Computed values

CCSD(T)//ωB97X-D3(BJ) predicts that the gas-phase dissociative electron attachment e⁻ + YOF → YO⁻ + F (remark: not checked against measurements) has a thermodynamic threshold energy at 0 K of 4.50 eV.